First-principles data

| Formula | Case | Method | Remark | Result |
|---|---|---|---|---|
| reaction Mo(N(CH3)2)* + O* → Mo(CH3NCH2)* + OH* on Mo(111) | - | harmonic transition-state theory on optB88-vdW//rev-vdW-DF2 | the same calculation in rev-vdW-DF2 missed its lab check on barriers | log10(k_f/s⁻¹) at 200 °C, per site at unit coverages 2.2; log10(k_f/s⁻¹) at 300 °C, per site at unit coverages 4.0; log10(k_f/s⁻¹) at 400 °C, per site at unit coverages 5.3; common logarithm of the rate constant of the back reaction in s⁻¹ per site, at 300 °C and unit coverages 9.2 |
| single gas-phase pair of neutral Mg and Ca atoms | lowest electronic state found, unrestricted calculation | scalar-relativistic r2SCAN | - | net unpaired electron count at an internuclear distance of 0.45 Å 2; net unpaired electron count at an internuclear distance of 0.5 Å 2; net unpaired electron count at an internuclear distance of 0.6 Å 2; net unpaired electron count at an internuclear distance of 0.7 Å 2; net unpaired electron count at an internuclear distance of 1.1 Å 2; net unpaired electron count at an internuclear distance of 1.2 Å 2 |